Simulation summary

| crystal | symmetry | method | remark | enthalpy of formation [eV atom⁻¹] |
|---|---|---|---|---|
| ordered Ga₀.₄Al₀.₆P₀.₂As₀.₈ | R3m, #160 | SCAN+rVV10 | doubtful: it includes the strain energy of another functional's geometry | -0.51 |
| Cu1 Y3 Zn2 | P4/mmm, #123 | r2SCAN+D3(BJ)-ATM | - | -0.35 |
| Ag1 In2 Sr1 | R-3m, #166 | PET-MAD-S 1.6 (machine-learned potential) | - | -0.38 |
| RuCoNi2 | R-3m | r2SCAN meta-GGA | doubtful: it includes the strain energy of another functional's geometry | 0.15 |
| Ag4 Au1 In1 | C2/m, #12 | r2SCAN meta-GGA | - | -0.07 |
| C1 N3 Zr4 | P4/mmm, #123 | PET-OMat-S (machine-learned potential) | - | -1.62 |
| CsLiMoO4 | P63 | HSE06 hybrid DFT | - | -2.18 |
| Al5 Co6 Ti1 | Cmmm, #65 | SOGGA | doubtful: it includes the strain energy of another functional's geometry | -0.62 |
| Ga3 Ti4 V1 | I4/mcm, #140 | GGA-PBEsol | - | -0.45 |
| Co1 Fe3 Ta2 | P6₃/mmc, #194 | r2SCAN meta-GGA | - | -0.10 |
| ordered In₀.₆Ga₀.₄As₀.₆Sb₀.₄ | Imm2, #44 | PET-OMAD-S (machine-learned potential) | - | -0.15 |
| Pb1 Se2 Sn2 Te1 | P3m1, #156 | r2SCAN meta-GGA | - | -0.44 |
| O3 Pb1 Zr1 | R-3c, #167 | r2SCAN meta-GGA | - | -2.75 |
| Al1 Au2 Hf3 | Fd-3m, #227 | vdW-DF-cx | doubtful: it includes the strain energy of another functional's geometry | -0.45 |
| ordered Ga₀.₄Al₀.₆Sb₀.₈P₀.₂ | Cm, #8 | GGA-PBEsol | - | -0.16 |
| PtGeS | Pca21 | DFT-LDA | doubtful: it includes the strain energy of another functional's geometry | -0.74 |
| Al1 Y8 | I4/mmm, #139 | HSE06 hybrid DFT | doubtful: it includes the strain energy of another functional's geometry | 0.00 |
| Au2 Eu1 Ge2 Sr1 Zn4 | Amm2, #38 | HSE06 hybrid DFT | - | -0.50 |
| Cd3PbSSeTe2 | Fmmm | PET-OMAD-S (machine-learned potential) | - | -0.35 |
| Ga2 Ru3 V3 | R3m, #160 | PET-OMAD-S (machine-learned potential) | - | -0.35 |
| PtSi2 | Pnnm | DFT-LDA | doubtful: it includes the strain energy of another functional's geometry | -0.49 |
| Co1 Ge4 Ni3 Zr4 | I-42m, #121 | r2SCAN meta-GGA | doubtful: it includes the strain energy of another functional's geometry | -0.76 |
| Hg2 S1 Se2 Zn1 | Cmc2₁, #36 | GGA-PBEsol | - | -0.36 |
| ordered LaIn₀.₂₅Ga₀.₇₅O₃ | P-1, #2 | GGA-PBEsol | - | -2.75 |